DFT results

[r²SCAN+rVV10] freestanding (100)-oriented antipolar Pbca Hf0.5Zr0.5O2 thin film with a thickness of 6 cation layers, indices based on a 10.0 × 5.2 × 5.1 Å unit cell, layered Hf/Zr ordering, 1 adsorbed HF per face, 27 Å² surface cell (remark: not checked against measurements; sensitive to the arrangement of H): magnitude of the difference between its faces' vacuum levels = 0.02 eV
[LAK on r²SCAN geometries] amorphous multicomponent oxide with In, Ga and Zn cations in a mole ratio of 2:3:1, In atom (bonded to 6 O; 3.98 Å from the defect) at an O vacancy (charge +2; the missing O was bonded to 2 In, 1 Ga and 1 Zn; nearest metals In at 2.0 Å, Zn at 2.0 Å, In at 2.4 Å, Ga at 2.6 Å and Ga at 3.6 Å) (remark: such values missed their lab check, which had only other elements; a learned potential made the glass): quadrupole coupling C_Q of ¹¹⁵In = -159 MHz
[r²SCAN+rVV10] perovskite CaTiO3 with 1 W for Ti and 1 Ca vacancy in 8 formula units, lowest arrangement found, stress-free, space group P1 (remark: not checked against measurements): share of O in the valence band edge = 0.95, share of Ti in the conduction band edge = 0.61, share of W in the conduction band edge = 0.29, share of O in the conduction band edge = 0.09
[transition-state theory on r²SCAN+rVV10] β-Si3N4(0001) with 6.0 NH2 and 6.0 NH per nm², etch step (*N)2(*NH)Si(NH2) + HCl(g) + H2O(g) → (*N)2(*NH)SiCl + H2O(g) + NH3(g) (HCl replacing NH2, with H2O as the proton's relay), 1.50 nm² cell (remark: this method missed its lab check on barriers; a higher saddle may lie on the way; the saddle covers only a later part of the step): log10 of the rate constant of crossing the barrier in s⁻¹ (from the adsorbed state, 25 °C) = -21.3, log10 of the rate constant of crossing the barrier in s⁻¹ (from the adsorbed state, 250 °C) = -6.3, log10 of the rate constant of crossing the barrier in s⁻¹ (from the adsorbed state, 600 °C) = 1.9
[HSE06] monoclinic ZrO2 in P21/c, Ir on Zr's site, charge +3, spin 2, about C1 symmetry, nucleus: O with 3 Zr at 2.17 to 2.24 Å, 2.92 Å from the atom with the most spin: net p spin on the atom (in its PAW sphere) = 0.661 electrons
[LC-ωPBE-D3(BJ)/SMD//B3LYP-D4] the aqueous cleavage of the Sn-O bond of Sn(OH)-OSnOH (a cluster model of SnO) by water, 3 further explicit waters, in pure water, hydrolysis (remark: this method missed its lab check; no saddle was found, so a constrained structure stands in for it; includes the metal's uptake of water; the metal may hold too few waters; forms with a further bridge, which can be much lower, were left out): Gibbs energy of the transition state relative to the separated reactants (Sn-O breaks, 25 °C) = -56.8 kJ/mol
[r2SCAN] amorphous multicomponent oxide with In, Ga and Zn cations in a mole ratio of 1:2:1, Zn atom (with a share of the trapped electrons; neighbours O at 1.94, 2.09 and 2.33 Å; nearest metal Ga at 2.49 Å; 1.63 Å from the defect) at an O vacancy (charge 0; the missing O was bonded to 2 Ga and 1 Zn; nearest metals Zn at 1.6 Å, Ga at 1.7 Å, Ga at 2.3 Å, Ga at 2.8 Å and Zn at 3.7 Å) (remark: not checked against measurements; a learned potential made the glass; with the core hole its sign may differ): initial-state Zn 1s binding-energy shift (relative to its element's mean in the defect-free film) = 0.38 eV, initial-state Zn 1s binding-energy shift (relative to the same atom without the defect) = 0.47 eV
[LAK on r²SCAN geometries] amorphous-phase In2O3, In atom (with a share of the trapped electrons; neighbours O at 2.16, 2.18, 2.21, 2.32 and 2.43 Å; nearest metal In at 2.83 Å; 2.75 Å from the defect) at interstitial H (charge -1; as a hydroxyl; nearest metals In at 2.5 Å, In at 2.6 Å, In at 2.8 Å, In at 2.8 Å and In at 3.0 Å) (remark: such values missed their lab check, which had only other elements; a learned potential made the glass; it may ionize in a larger cell; metals trap two of the electrons, and in HSE06 such forms are almost never as stable as charge +1; includes a lasting rearrangement of the glass): quadrupole coupling C_Q of ¹¹⁵In = -140 MHz, field-gradient asymmetry η = 0.85
[r²SCAN+rVV10//rev-vdW-DF2] the reaction CH4* → CH3* + H* on Si/Ti-terminated Ti5Si3(0001) (remark: the same calculation in rev-vdW-DF2 missed its lab check; run without spin, with rev-vdW-DF2's change with spin added; the program warned about an electronic state): activation barrier from the adsorbed reactant = 0.45 eV, energy of the transition state relative to the gas-phase reactant = 0.17 eV
[r²SCAN-D4/SMD//B3LYP-D4] the aqueous cleavage of the Si-O bond of SiF3-OSiH3 (a cluster model of SiO2) by HF, 2 further explicit waters, etchant at 1 mol/L, associative path (remark: this method missed its lab check): Gibbs energy barrier at 25 °C (largest rise from the reactants or any minimum reached first) = 37.2 kJ/mol, log10 of the Eyring rate per bond in s⁻¹ (25 °C, 1 mol/L of etchant) = 6.3
[HSE06] polar orthorhombic (Pca21) ZrO2 with Y on 3.12% of the cation sites and H on 1.56% of the anion sites, stress-free, one quasi-random Zr31YO63H cell, single domain, axis 1 the long one and 3 along the polarization as counted from fluorite (remark: not checked against measurements): elastic constant C44 = 88 GPa, elastic constant C55 = 80 GPa, elastic constant C66 = 118 GPa
[LAK on r²SCAN geometries] a-InZnO (In:Zn = 1:3), In atom (bonded to 4 O; to 5 O without the defect; 2.23 Å from the defect) at an O vacancy (charge 0; the missing O was bonded to 2 In and 2 Zn; nearest metals Zn at 1.8 Å, In at 2.2 Å, In at 2.2 Å, Zn at 2.4 Å and Zn at 3.1 Å) (remark: such values missed their lab check, which had only other elements; a learned potential made the glass; it may ionize in a larger cell): quadrupole coupling C_Q of ¹¹⁵In = 125 MHz
[r²SCAN+rVV10] Si(100)-(2×1), with one NH2 and one H on each dimer, and every NH2 on the same side of the row, band of the antisymmetric C-H stretch of CH3 bonded to N (the lower in wavenumber of 2 such; 3 modes per cell) at the reacting site after the step N-H* + Hf(NEtMe)4 → N-Hf(NEtMe)3* + HNEtMe, 1.2 nm² cell (remark: the product may have lower forms): harmonic wavenumber of the band's lowest mode = 2966 cm-1, harmonic wavenumber of the band's highest mode = 2973 cm-1
[PBE0-D3(BJ)/SMD//B3LYP-D4] aqueous Si-N acid hydrolysis of Si(NH2)2(OH)-NHSiH3 (SiN cluster model) with H3O⁺, 4 additional explicit water molecules, 1 M etchant, associative pathway, not the lowest path found (remark: this method missed its lab check; ωB97M-V's Si-N barriers are far below those from measured etch rates): Gibbs energy barrier at 25 °C (largest rise from the reactants or any minimum reached first) = 60.0 kJ/mol
[HSE06] C_Si substitutional defect near the SiO2-on-4H-SiC polar-face interfaces (model 3), 3.2 Å into 4H-SiC from interface 1 (Si face, (0001), 4H-SiC/SiO2), site bonded to 4 C (remark: one site in one model): net spin moment (charge state +1) = 1 μB, length of the C atom's shortest bond, to C (charge state +1) = 1.515 Å, intrinsic atomic orbital (IAO) charge of the C atom (charge state +1) = 0.21 e, largest Hirshfeld spin of one atom, on C (charge state +1) = 0.61 μB
[r²SCAN + one-dimensional multiphonon theory with HSE06 coupling] wurtzite AlN in #186, point defect Sb_{N}, spin magnetic moments of 0 and 1 μB in charge states 0 and -1, respectively (remark: one charge would lose its carrier to a band; such values missed their lab check badly, and real capture can be far faster): direct multiphonon capture cross-section at 300 K (electron capture at charge 0) = 1.1e-18 cm²
[HSE06] corundum (Al2O3), Ga_{Al}-Y_{Al} pair, lowest-energy structure taken separately for each charge (remark: its two charges lie on unlike sites or axes; not checked against measurements): transition level above valence band (+1/0) = 0.49 eV, pressure coefficient of the transition level's height above the valence band (+1/0) = -5 meV/GPa, pressure coefficient of the transition level's depth below the conduction band (+1/0) = 56 meV/GPa
[r2SCAN] amorphous multicomponent oxide with In, Ga and Zn cations in a mole ratio of 10:1:1, O atom (bonded to 3 In and 1 Zn; 3.27 Å from the defect) at interstitial H (charge +1; as a hydroxyl; nearest metals Zn at 2.5 Å, In at 2.8 Å, In at 2.9 Å, In at 2.9 Å and In at 3.0 Å) (remark: not checked against measurements; a learned potential made the glass; without the cell's charged background, about 0.2 eV higher per unit of positive charge; with the core hole its sign may differ): initial-state O 1s binding-energy shift (relative to its element's mean in the defect-free film) = 0.15 eV, initial-state O 1s binding-energy shift (relative to the same atom without the defect) = -0.11 eV
[LAK on r²SCAN geometries] amorphous In-Ga-Zn oxide (In:Ga:Zn = 3:1:1), In atom (bonded to 5 O; to 6 O without the defect; 2.61 Å from the defect) at an O vacancy with one H 2.2 Å away (charge -1; as H on metal; the missing O was bonded to 4 In; the metals nearest to the vacant site are In at 1.8 Å, In at 2.0 Å, In at 2.4 Å, In at 2.6 Å and In at 3.7 Å) (remark: such values missed their lab check, which had only other elements; a learned potential made the glass; it may ionize in a larger cell; metals trap two of the electrons, and in HSE06 such forms are almost never as stable as charge +1): quadrupole coupling C_Q of ¹¹⁵In = -205 MHz
[PBEsol on r²SCAN+rVV10 geometries] a shorted capacitor of polar (Pca21) Hf0.5Zr0.5O2 (001) between N-ended TiN(111) electrodes, 10 cation planes thick, ordered alloy, rock-salt TiN strained to fit the film, abrupt single-domain model, polarization counted from cubic fluorite (remark: the same calculation in r2SCAN+rVV10 missed its lab check; an electrode reconstructed; includes any change in the interface's bonding): change in the electron barrier on polarization switching (pointing away from the electrode minus toward it) = -1.55 eV
[r²SCAN+rVV10] Zr(NEtMe)4 adsorbed on bare wurtzite ZnO(10-10), coverage 0.54 per nm², intact: deformation energy of the surface = 1.19 eV, deformation energy of the adsorbate = 2.94 eV, interaction energy of the deformed adsorbate and surface = -8.09 eV, nonlocal dispersion term of the adsorption energy = -1.12 eV
[harmonic transition-state theory on optB88-vdW//rev-vdW-DF2] AlH(CH3)2* + Ti(CH3)Cl3* -> AlH(CH3)2Cl* + Ti(CH3)Cl2* on Al-terminated Al3Ti (110) (remark: the same calculation in rev-vdW-DF2 missed its lab check on barriers): log10 of the forward rate constant in s⁻¹ (200 °C, per site at unit coverages) = 8.4, log10 of the forward rate constant in s⁻¹ (300 °C, per site at unit coverages) = 9.3, log10 of the forward rate constant in s⁻¹ (400 °C, per site at unit coverages) = 9.9, log10 of the backward rate constant in s⁻¹ (300 °C, per site at unit coverages) = 11.2
[LDA on r²SCAN+rVV10 geometries] shorted parallel-plate capacitor made of (0001)-oriented WZ Al0.67Sc0.33N and (111)-oriented, titanium-terminated TiN electrodes, 8 cation planes thick, ordered alloy with zigzag chains of the rarer cation, rock-salt TiN strained to fit the film, single domain, with In in place of all the outermost cations at its top interface, polarized away from the top interface (remark: not checked against measurements; the electrode is strained by up to 5.6%; an interface reacted): shift of the top interface's electron barrier from the stoichiometric interface's = 1.00 eV
[HSE06 (partly with r²SCAN force constants) + T-matrix and Boltzmann transport] 3C-SiC in F-43m, W on Si's site, neutral, 2 unpaired electrons, 1e20 defects/cm³ (remark: the same calculation in r2SCAN missed its lab check; leaves out scattering by the defect's spin or reorientation; from a small supercell, whose images affect the defect strongly): mean phonon-defect scattering rate from the mass change alone (2 THz) = 3.2 ns⁻¹, mean phonon-defect scattering rate from the mass change alone (3 THz) = 39 ns⁻¹, mean phonon-defect scattering rate from the mass change alone (4 THz) = 600 ns⁻¹, mean phonon-defect scattering rate from the mass change alone (6 THz) = 140 ns⁻¹, mean phonon-defect scattering rate from the mass change alone (8 THz) = 67 ns⁻¹, mean phonon-defect scattering rate from the mass change alone (12 THz) = 63 ns⁻¹